Calculated properties

[HSE] MgPd5Cd2 in I4/mmm: density of states within about 0.2 eV of the Fermi level = 0.176 states/eV per atom